{"compound": "KPt₃Ga₂(20-21) surface", "space_group": "No. 191", "method": "r²SCAN", "surface formation energy [J m-2]": 1.05}
{"compound": "ordered Ga₀.₇₅Al₀.₂₅N", "space_group": "No. 6", "method": "HSE", "net magnetization [μ_B/atom]": 0.00}
{"compound": "LuIn23Al8P32", "space_group": "P-42m", "method": "r2SCANh", "calculated energy gap [eV]": 2.27}
{"compound": "cubic Laves phase ZrCo₂(100) surface", "method": "the study of adsorption in BEEF-vdW (on RPBE's structures)", "standard deviation of the hydrogen adsorption energy over the BEEF-vdW ensemble [eV]": 0.08, "standard deviation of the sulfur adsorption energy over the BEEF-vdW ensemble [eV]": 0.32, "BEEF-vdW ensemble uncertainty in the adsorption energy difference between H and S [eV]": 0.30}
{"compound": "Ag₇CuCd₁₆Al₈S₃₂", "space_group": "No. 121", "method": "r2SCANh", "E_f [eV/atom]": -0.90}
{"compound": "Y₄Cu₄W₇TeO₃₂", "space_group": "No. 1", "method": "HSE", "E_f [eV/atom]": -2.19}
{"compound": "Be₈Si₈BSb₁₅", "space_group": "No. 5", "method": "GGA-PBEsol", "mass density [g/cm3]": 4.81, "decomposition energy ΔEd (compound minus competing phases) [meV atom⁻¹]": 158, "N(EF) [per eV per atom]": 0.18}
{"compound": "BaMg₇Zn₄O₁₂", "space_group": "No. 156", "method": "r2SCANh", "calculated Eg^SOC [eV]": 3.39, "mass density [g/cm3]": 5.06, "decomposition energy ΔEd (compound minus competing phases) [meV atom⁻¹]": 243}
{"compound": "Hf₅Nb₅C₉", "space_group": "No. 8", "system": "spin polarization neglected", "method": "r²SCAN", "E_f [eV/atom]": -0.88}
{"compound": "ordered ZnSe₀.₇₅S₀.₂₅", "space_group": "No. 160", "method": "r2SCAN+rVV10", "equilibrium crystal shape (ECS) flatness": 1, "area-weighted mean surface energy from the Wulff construction [J m-2]": 0.57, "equilibrium morphology sphericity": 0.90}
{"compound": "Sr₇Au₅", "space_group": "No. 12", "method": "r²SCAN", "volume per atom [Å3/atom]": 33.8}
{"compound": "Ba₃Hf₂O₇", "space_group": "No. 139", "method": "r2SCAN+U", "calculated Eg^dir [eV]": 4.25}
{"compound": "Ge₄Se₉", "space_group": "No. 29", "method": "a fit to the RPA's screening (on r2SCAN's bands)", "inverse screening length [Å⁻¹]": 1.15}
{"compound": "Ni₁₅ZnGe₄", "space_group": "No. 123", "system": "neutral Zn-site vacancy (V_Zn), zinc chemical potential at its upper limit", "method": "r²SCAN", "defect formation energy [eV]": 2.48}
{"compound": "AlB2-type NbB₂", "space_group": "No. 191", "system": "Ca in dilute solid solution", "method": "r²SCAN", "enthalpy of dissolution per Ca atom [eV]": -0.52, "calcium solution energy E_sol at saturation [eV]": 0.18, "V(cell with one Ca solute) − V(pristine cell) [Å3]": 4.3}
{"compound": "Sr15PdGe16O48", "space_group": "I4/mmm", "system": "no spin", "method": "r2SCANh", "E_f [eV/atom]": -2.35}